Computed values

CaBi2O4 in #15, Ca on the Bi site, site 8f at 0.08 0.26 0.99 by r²SCAN with HSE06 band edges -> unpaired electron number in the q = +1 state 0.00, unpaired electron number in the q = 0 state 1, unpaired electron number in the q = -1 state 0.00
Y3ONS2 in C2/m, Mg on Y's site, site 4i at 0.2 0 0.67 by r²SCAN with HSE06 band edges (remark: further charges may be stable) -> unpaired electron number in the q = 0 state 1, unpaired electron number in the q = -1 state 0.00
chalcopyrite CuGaS2 in I-42d, Ga vacancy by r²SCAN with HSE06 band edges (remark: further charges may be stable) -> unpaired electron number in the q = 0 state 1, unpaired electron number in the q = -2 state 1, unpaired electron number in the q = -3 state 0.00
K3Al2As3 in #11, Al vacancy by r²SCAN+rVV10 with HSE06 band edges (remark: further charges may be stable) -> unpaired electron number in the q = +1 state 0.00, unpaired electron number in the q = -1 state 0.00, unpaired electron number in the q = -2 state 1, unpaired electron number in the q = -3 state 0.00
Sr2ZnMoO6 in #87, Mo on the Zn site by r²SCAN with HSE06 band edges (remark: further charges may be stable) -> unpaired electron number in the q = +4 state 0.00, unpaired electron number in the q = +3 state 1, unpaired electron number in the q = +1 state 3
BABF in #190, Al vacancy by r²SCAN with HSE06 band edges -> unpaired electron number in the q = +2 state 1, unpaired electron number in the q = +1 state 2, unpaired electron number in the q = 0 state 3, unpaired electron number in the q = -1 state 2, unpaired electron number in the q = -2 state 1, unpaired electron number in the q = -3 state 0.00
Li8Ta2O9 in #2, Li self-interstitial by r²SCAN with HSE06 band edges (remark: further charges may be stable) -> unpaired electron number in the q = +1 state 0.00, unpaired electron number in the q = 0 state 1
pyrite-type MgSe2 in #205, O replacing Se by r²SCAN with HSE06 band edges -> unpaired electron number in the q = 0 state 0.00, unpaired electron number in the q = -1 state 1, unpaired electron number in the q = -2 state 0.00
O3-NaRhO2 in #166, Rh self-interstitial by r²SCAN with HSE06 band edges -> unpaired electron number in the q = +2 state 1, unpaired electron number in the q = +1 state 0.00, unpaired electron number in the q = 0 state 1, unpaired electron number in the q = -1 state 0.00
CaGa2Se4 in Fddd, Ca vacancy, site 8b at 0.12 0.12 0.62 by r²SCAN with HSE06 band edges -> unpaired electron number in the q = +2 state 0.00, unpaired electron number in the q = 0 state 0.00, unpaired electron number in the q = -1 state 1, unpaired electron number in the q = -2 state 0.00
Cu2InBSe4 in #82, Be replacing B by r²SCAN with HSE06 band edges -> unpaired electron number in the q = 0 state 1, unpaired electron number in the q = -1 state 0.00
strontium metaniobate in #14, N replacing O, site 4e at 0.45 0.64 0.71 by r²SCAN with HSE06 band edges -> unpaired electron number in the q = +3 state 0.00, unpaired electron number in the q = +2 state 1, unpaired electron number in the q = +1 state 0.00, unpaired electron number in the q = -1 state 0.00
PZT 25/75 in #107, Ti vacancy, site 2a at 0 0 0.77 by r²SCAN with HSE06 band edges (remark: further charges may be stable) -> unpaired electron number in the q = +1 state 1, unpaired electron number in the q = 0 state 2, unpaired electron number in the q = -4 state 0.00
anhydrite II (calcium sulfate), Ca vacancy by r²SCAN with HSE06 band edges (remark: further charges may be stable) -> unpaired electron number in the q = -1 state 1, unpaired electron number in the q = -2 state 0.00
monoclinic GaTe in C2/m, N on Te's site, site 4i at 0.34 0 0.32 by r²SCAN+rVV10 with HSE06 band edges -> unpaired electron number in the q = 0 state 1, unpaired electron number in the q = -1 state 0.00
AgAlTe2 in I-42d, Te vacancy by r²SCAN+rVV10 with HSE06 band edges -> unpaired electron number in the q = +2 state 0.00, unpaired electron number in the q = 0 state 0.00, unpaired electron number in the q = -1 state 1, unpaired electron number in the q = -2 state 0.00
AgMg2InTe4 in #121, Ag on the Mg site by r²SCAN+rVV10 with HSE06 band edges (remark: further charges may be stable) -> unpaired electron number in the q = 0 state 1, unpaired electron number in the q = -1 state 0.00
lead tetraborate in #31, Tl replacing Pb by r²SCAN with HSE06 band edges -> unpaired electron number in the q = +1 state 0.00, unpaired electron number in the q = 0 state 1, unpaired electron number in the q = -1 state 0.00
CuHg2GaS4 in #82, Cu on the Hg site, site 2b at 0 0 0.5 by r²SCAN with HSE06 band edges -> unpaired electron number in the q = 0 state 1, unpaired electron number in the q = -1 state 0.00
Mg4Te3S in #31, vanadium replacing Mg, site 2a at 0 0.83 0.45 by r²SCAN+rVV10 with HSE06 band edges -> unpaired electron number in the q = +1 state 2, unpaired electron number in the q = 0 state 3, unpaired electron number in the q = -1 state 4
double perovskite Sr2InNbO6 in #14, In vacancy by r²SCAN with HSE06 band edges (remark: further charges may be stable) -> unpaired electron number in the q = +3 state 0.00, unpaired electron number in the q = +2 state 1, unpaired electron number in the q = +1 state 0.00, unpaired electron number in the q = -3 state 0.00
Ag2BeGeS4 in I-4, Fe on Ge's site by r²SCAN with HSE06 band edges (remark: further charges may be stable) -> unpaired electron number in the q = 0 state 4, unpaired electron number in the q = -1 state 5, unpaired electron number in the q = -2 state 4
K2Na4Be2O5 in P42/mnm, interstitial Be by r²SCAN with HSE06 band edges (remark: further charges may be stable) -> unpaired electron number in the q = +2 state 0.00, unpaired electron number in the q = +1 state 1, unpaired electron number in the q = 0 state 0.00
Sr2RhTaO6 in I4/m, Ta vacancy by r²SCAN with HSE06 band edges (remark: further charges may be stable) -> unpaired electron number in the q = -4 state 1, unpaired electron number in the q = -5 state 0.00
barium azide in #11, Ba vacancy by r²SCAN with HSE06 band edges (remark: further charges may be stable) -> unpaired electron number in the q = 0 state 0.00, unpaired electron number in the q = -1 state 1, unpaired electron number in the q = -2 state 0.00
barium tetratitanate in #59, O vacancy, site 4e at 0.25 0.6 0.94 by r²SCAN with HSE06 band edges (remark: further charges may be stable) -> unpaired electron number in the q = +2 state 0.00, unpaired electron number in the q = +1 state 1
NaRhZrO4 in #74, N replacing O, site 8h at 0 0.05 0.25 by r²SCAN with HSE06 band edges -> unpaired electron number in the q = +1 state 0.00, unpaired electron number in the q = 0 state 1, unpaired electron number in the q = -1 state 0.00
tritin tetroxide in #135, N replacing O, site 8h at 0.1 0.62 0 by r²SCAN with HSE06 band edges (remark: further charges may be stable) -> unpaired electron number in the q = 0 state 1, unpaired electron number in the q = -1 state 0.00
K6Na3GaSb4 in P63/mmc, Ga on Na's site by r²SCAN+rVV10 with HSE06 band edges (remark: further charges may be stable) -> unpaired electron number in the q = +2 state 0.00, unpaired electron number in the q = +1 state 1, unpaired electron number in the q = 0 state 0.00
andalusite-type Al2GeO5, O vacancy, site 4g at 0.07 0.14 0 by r²SCAN with HSE06 band edges (remark: further charges may be stable; The perfect crystal gains by a distortion that a defect or a carrier set off in another calculation, so it is probably unstable at 0 K, and these numbers are for the undistorted form) -> unpaired electron number in the q = +2 state 0.00, unpaired electron number in the q = +1 state 1, unpaired electron number in the q = 0 state 0.00
HgCd3S4 in #215, Hg vacancy by r²SCAN+rVV10 with HSE06 band edges (remark: further charges may be stable) -> unpaired electron number in the q = +4 state 0.00, unpaired electron number in the q = +2 state 0.00, unpaired electron number in the q = -1 state 1, unpaired electron number in the q = -2 state 0.00
I-copper tungsten sulfide in #121, S self-interstitial by r²SCAN+rVV10 with HSE06 band edges -> unpaired electron number in the q = +1 state 1, unpaired electron number in the q = 0 state 0.00, unpaired electron number in the q = -1 state 1